First-principles data

| Compound | System | Method | Remark | log10(reaction probability per collision from the gas) at 300 °C, site blocking by the layer ignored |
|---|---|---|---|---|
| reaction MoO2(acac)2* → MoO2(acac)* + acac* on Mo(321) precovered with 5.4 CH3 per nm² | 1.67 nm² cell, acac: acetylacetonate | harmonic transition-state theory on optB88-vdW//rev-vdW-DF2 | the same calculation in rev-vdW-DF2 missed its lab check on clean surfaces' barriers; the barrier may be far too high, as the path may not begin at the reactant's lowest pose; the layer rearranges into a higher form than its reference, and a lower one may exist; the search may have missed a lower arrangement of the layer; DFT didn't follow the whole path; may be too fast, as any rise to the separated fragments isn't counted | 0.0 |